DFT results

Ta₃HfNbC₅ (Cm); LAK (remark: doubtful: it includes the strain energy of another functional's geometry); energy of mixing ΔE_mix (reference states: Ta₃Nb₂C₅ and Ta₃Hf₂C₅, both in space group Cm): -4.933 meV per atom